First-principles data

| crystal | space group | functional | result |
|---|---|---|---|
| In2GeI8 | C2/m | r2SCAN+rVV10 shifted to the HSE06 gap | long-wavelength index of refraction 2.28; optical permittivity ε_opt 5.20; refractive index at 589 nm 2.46; zero-frequency electronic birefringence Δn(0) 0.115; double refraction for 589 nm light 0.156; photon energy at which the direct absorption coefficient reaches 1 μm⁻¹ 2.61 eV |
| Rb5CuP2 | P6_3/mmc | r2SCAN+rVV10 shifted to the HSE06 gap | long-wavelength index of refraction 2.39; optical permittivity ε_opt 5.71; refractive index at 589 nm 3.27; zero-frequency electronic birefringence Δn(0) 0.420; double refraction for 589 nm light 1.137; photon energy at which the direct absorption coefficient reaches 1 μm⁻¹ 1.48 eV |
| ordered CdTe0.2S0.8 | I-4m2 | r2SCAN+rVV10 shifted to the HSE06 gap | long-wavelength index of refraction 2.42; optical permittivity ε_opt 5.84; refractive index at 589 nm 2.59; zero-frequency electronic birefringence Δn(0) 0.001; double refraction for 589 nm light 0.140; photon energy at which the direct absorption coefficient reaches 1 μm⁻¹ 1.49 eV |
| RuO(SO4) | C2/c | r2SCAN shifted to the HSE06 gap | long-wavelength index of refraction 2.86; optical permittivity ε_opt 8.16; zero-frequency electronic birefringence Δn(0) 2.114; double refraction for 589 nm light 4.648; photon energy at which the direct absorption coefficient reaches 1 μm⁻¹ 2.30 eV; calculated onset energy in excess of the band gap Eg 0.14 eV |
| Ba3NdRu2O9 | P6_3/m | r2SCAN shifted to the HSE06 gap | long-wavelength index of refraction 2.39; optical permittivity ε_opt 5.71; refractive index at 589 nm 2.40; zero-frequency electronic birefringence Δn(0) 0.294; double refraction for 589 nm light 0.619; photon energy at which the direct absorption coefficient reaches 1 μm⁻¹ 1.72 eV |
| La2ZnRuO6 | R-3 | r2SCAN shifted to the HSE06 gap | long-wavelength index of refraction 2.40; optical permittivity ε_opt 5.78; refractive index at 589 nm 4.05; zero-frequency electronic birefringence Δn(0) 0.001; double refraction for 589 nm light 0.480; photon energy at which the direct absorption coefficient reaches 1 μm⁻¹ 2.08 eV |
| Rb3V2Cl9 | P63/mmc | r2SCAN+U+rVV10 shifted to the HSE06 gap | long-wavelength index of refraction 1.78; optical permittivity ε_opt 3.16; refractive index at 589 nm 1.82; zero-frequency electronic birefringence Δn(0) 0.002; double refraction for 589 nm light 0.002; photon energy at which the direct absorption coefficient reaches 1 μm⁻¹ 2.66 eV |
| RbK2InCl4 | P2/m | r2SCAN+rVV10 shifted to the HSE06 gap | long-wavelength index of refraction 1.72; optical permittivity ε_opt 2.95; refractive index at 589 nm 1.76; zero-frequency electronic birefringence Δn(0) 0.005; double refraction for 589 nm light 0.004; νd 22 |
| Cu2MoO4(SeO3) | P21/c | r2SCAN+rVV10 shifted to the HSE06 gap | long-wavelength index of refraction 2.04; optical permittivity ε_opt 4.15; refractive index at 589 nm 2.10; zero-frequency electronic birefringence Δn(0) 0.165; double refraction for 589 nm light 0.189; νd 21 |
| C20H10Br2N2 | C2/c | r2SCAN+rVV10 shifted to the HSE06 gap | long-wavelength index of refraction 2.07; optical permittivity ε_opt 4.30; refractive index at 589 nm 2.28; zero-frequency electronic birefringence Δn(0) 0.862; double refraction for 589 nm light 1.176; photon energy at which the direct absorption coefficient reaches 1 μm⁻¹ 2.37 eV |
| MnGaAlSe4 | I-4 | r2SCAN+rVV10 shifted to the HSE06 gap | long-wavelength index of refraction 2.42; optical permittivity ε_opt 5.86; refractive index at 589 nm 2.56; zero-frequency electronic birefringence Δn(0) 0.014; double refraction for 589 nm light 0.012; νd 13 |
| Zr(Se2O5)(SeO4) | Cc | r2SCAN shifted to the HSE06 gap | long-wavelength index of refraction 1.84; optical permittivity ε_opt 3.37; refractive index at 589 nm 1.87; zero-frequency electronic birefringence Δn(0) 0.043; double refraction for 589 nm light 0.048; νd 32 |